* orthorhombic AuVNb6 in Cmmm: r²SCAN bulk modulus 177 GPa
* hexagonal MnOHBr in P6_3mc: r2SCAN+U+rVV10 distance to the next valence band of its spin 0.00 eV